Mo2Ir3Co3 (Pm, no. 6); DFT-r2SCAN; shortest Ir–neighbor distance in the first coordination shell 2.577 Å; d_max from Ir to its first coordination shell 2.773 Å